## Cs2NaTaSe4 [I-42m]
PBEsol results
static dielectric constant: 8.2

## intermetallic V₂Pt₃Zn [P4/mmm], -1.5% [001] uniaxial strain
PBEsol results
density of states within about 0.2 eV of the Fermi energy: 0.613 states/eV per atom
strain-induced change in total energy: 2.610 meV/atom
uniaxial normal stress (compression negative): -3.881 GPa

## intermetallic YZn₂Al₃ [P6/mmm]
r2SCAN results
volume per atom: 17.9 Å³/atom

## intermetallic VCrW [I4mm]
SevenNet-l3i5 (machine-learned potential) results
lowest zone-center optical phonon frequency (negative if imaginary): 154.8 cm^-1

## BaIn₂O₄ (barium indium oxide) [Fd-3m], pressurized to 3 GPa
r2SCAN results
remark: without LO-TO splitting
maximum zone-center phonon frequency (no LO-TO splitting): 614 cm^-1

## orthorhombic PtGe, -1.5% isotropic strain within the (001) plane
PBEsol results
lowest zone-center optical phonon frequency (negative if imaginary): 56.20 cm^-1

## intermetallic NbAuAl₂ [P4/mmm], +1% isotropic strain within the (100) plane
optB88-vdW results
density of states within about 0.2 eV of the Fermi energy: 0.337 states/eV per atom
Fermi velocity averaged over the Fermi surface: 4.831 10⁵ m/s
strain-induced change in total energy: 1.986 meV/atom
mean in-plane normal stress in the tension-positive convention: 1.969 GPa

## intermetallic Sr₂Ni₃ [P-3m1]
PET-OMat-S (machine-learned potential) results
volume per atom: 24.6 Å³/atom

## FeWF₆ (iron tungsten fluoride) [Fm-3m]
PET-OMat-S (machine-learned potential) results
remark: without LO-TO splitting
maximum zone-center phonon frequency (no LO-TO splitting): 633 cm^-1

## RbNaCdO₂ (rubidium sodium cadmium oxide) [C2/m]
r2SCAN results
mean nearest-neighbour (NN) separation for rubidium: 2.715 Å

## intermetallic V₂MoRu [Fm-3m]
r2SCAN results
density of states within about 0.2 eV of the Fermi energy: 0.462 states/eV per atom
G_VRH: 122.8 GPa
Young's modulus E in the Hill approximation: 318.1 GPa
elastic tensor component C11: 495.3 GPa
elastic tensor component C12: 140.5 GPa
elastic tensor component C44: 95.66 GPa

## LaInSe2 [Amm2], on the lattice of LaInTe2
r2SCAN results
calculated direct gap Eg,dir: 0.452 eV